amorphous mixed oxide of indium, gallium and zinc in the atomic proportions 2:3:1, O atom (bonded to 1 In and 2 Ga; 3.39 Å from the defect) at an O vacancy (charge 0; the missing O was bonded to 2 In, 1 Ga and 1 Zn; nearest metals In at 1.9 Å, Ga at 2.2 Å, Zn at 2.4 Å, In at 2.8 Å and Ga at 3.5 Å) / LAK on r²SCAN geometries (remark: such values missed their lab check; a learned potential made the glass) / nuclear quadrupole coupling constant C_Q of ¹⁷O 5.62 MHz
amorphous InGaZnO4, O atom (bonded to 2 Ga and 2 Zn; 2.76 Å from the defect) at interstitial H (charge +1; as a hydroxyl; nearest metals In at 2.5 Å, Zn at 2.5 Å, Zn at 2.5 Å, Ga at 2.8 Å and Zn at 3.1 Å) / LAK on r²SCAN geometries (remark: such values missed their lab check; a learned potential made the glass) / nuclear quadrupole coupling constant C_Q of ¹⁷O 2.02 MHz
amorphous Ga-Zn oxide (Ga:Zn = 2:1), O atom (bonded to 2 Ga and 1 Zn; 3.81 Å from the defect) at interstitial H (charge +1; as a hydroxyl; nearest metals Ga at 2.3 Å, Zn at 2.4 Å, Ga at 2.5 Å, Ga at 2.5 Å and Zn at 2.6 Å) / HSE06 on r²SCAN geometries (remark: such values missed their lab check; a learned potential made the glass) / nuclear quadrupole coupling constant C_Q of ¹⁷O 5.46 MHz
amorphous Ga-Zn oxide (Ga:Zn = 5:1), O atom (bonded to 3 Ga; 2.48 Å from the defect) at an O vacancy (charge +2; the missing O was bonded to 3 Ga; nearest metals Ga at 1.8 Å, Ga at 2.0 Å, Ga at 2.4 Å, Ga at 3.2 Å and Ga at 3.2 Å) / LAK on r²SCAN geometries (remark: such values missed their lab check; a learned potential made the glass) / nuclear quadrupole coupling constant C_Q of ¹⁷O 5.85 MHz
amorphous mixed oxide of indium, gallium and zinc in the atomic proportions 10:1:1, O atom (bonded to 4 In at 2.07 to 2.37 Å), pristine, quenched model 5 / r²SCAN with semicore states (remark: such values missed their lab check; a learned potential made the glass) / nuclear quadrupole coupling constant C_Q of ¹⁷O 1.97 MHz
amorphous mixed oxide of indium, gallium and zinc in the atomic proportions 1:2:1, O atom (bonded to 1 In, 1 Ga and 1 Zn at 1.84 to 2.07 Å), pristine, quenched model 7 / LAK on r²SCAN geometries (remark: such values missed their lab check; a learned potential made the glass) / nuclear quadrupole coupling constant C_Q of ¹⁷O -3.55 MHz
amorphous ternary oxide containing indium and zinc in a mole ratio of 1 to 3, O atom (bonded to 1 In and 3 Zn; 3.79 Å from the defect) at an O vacancy (charge 0; the missing O was bonded to 4 Zn; nearest metals Zn at 1.6 Å, Zn at 1.8 Å, Zn at 1.9 Å, Zn at 2.1 Å and Zn at 3.5 Å) / DFT (r2SCAN) (remark: such values missed their lab check; a learned potential made the glass; the sign means little, as η is near 1) / nuclear quadrupole coupling constant C_Q of ¹⁷O -2.59 MHz / asymmetry parameter of the nuclear quadrupole interaction 0.92
amorphous In-Ga oxide (In:Ga = 1:1), O atom (bonded to 2 In and 1 Ga; 3.02 Å from the defect) at an O vacancy holding one H (charge -1; as H on metal; the missing O was bonded to 3 In and 1 Ga; nearest metals Ga at 1.5 Å, In at 2.4 Å, In at 2.4 Å, In at 2.5 Å and Ga at 3.6 Å) / LAK on r²SCAN geometries (remark: such values missed their lab check; a learned potential made the glass; it may ionize in a larger cell; metals trap two of the electrons, and in HSE06 such forms are almost never as stable as charge +1) / nuclear quadrupole coupling constant C_Q of ¹⁷O 1.57 MHz
amorphous mixed oxide of indium, gallium and zinc in the atomic proportions 1:3:6, O atom (bonded to 4 Zn; 2.75 Å from the defect) at an O vacancy with one H 2.5 Å away (charge -1; as H on metal; the missing O was bonded to 1 Ga and 2 Zn; the metals nearest to the vacant site are Zn at 1.3 Å, Ga at 1.7 Å, Ga at 2.8 Å, Zn at 2.9 Å and Zn at 3.4 Å) / DFT (r2SCAN) (remark: such values missed their lab check; a learned potential made the glass; metals trap two of the electrons, and in HSE06 such forms are almost never as stable as charge +1) / nuclear quadrupole coupling constant C_Q of ¹⁷O 2.81 MHz / asymmetry parameter of the nuclear quadrupole interaction 0.86
amorphous mixed oxide of indium, gallium and zinc in the atomic proportions 2:1:3, O atom (bonded to 2 In and 2 Zn at 1.94 to 2.28 Å), pristine, quenched model 4 / LAK on r²SCAN geometries (remark: such values missed their lab check; a learned potential made the glass) / nuclear quadrupole coupling constant C_Q of ¹⁷O 2.10 MHz
amorphous In-Ga oxide (In:Ga = 1:2), O atom (bonded to 4 In at 2.13 to 2.38 Å), defect-free, quenched sample 4 / LAK on r²SCAN geometries (remark: such values missed their lab check; a learned potential made the glass) / nuclear quadrupole coupling constant C_Q of ¹⁷O 2.68 MHz
amorphous mixed oxide of indium, gallium and zinc in the atomic proportions 2:1:2, O atom (bonded to 3 In; 3.47 Å from the defect) at interstitial H (charge +1; as a hydroxyl; nearest metals Zn at 2.5 Å, Zn at 2.6 Å, In at 2.8 Å, In at 2.8 Å and In at 3.2 Å) / LAK on r²SCAN geometries (remark: such values missed their lab check; a learned potential made the glass; includes a lasting rearrangement of the glass) / nuclear quadrupole coupling constant C_Q of ¹⁷O 3.98 MHz